Calculated properties

At the r²SCAN+rVV10 level, the etch step (*Ge)GeH3 + *Ge-H → *Ge + *Ge + GeH4(g) (GeH4 leaving, with a neighbour's H; once the site has reacted with 2 H2) on Si0.5Ge0.5(100)-(2×1), with one H on each dimer atom (1.22 nm² cell) (remark: one random arrangement of the alloy) shows a Ge-H distance at the transition state (a bond that the reaction forms) of 1.62 Å, a scissile Ge–H bond length in the transition structure of 2.07 Å and a TS bond distance of the Ge–Ge bond cleaved in the reaction of 3.18 Å.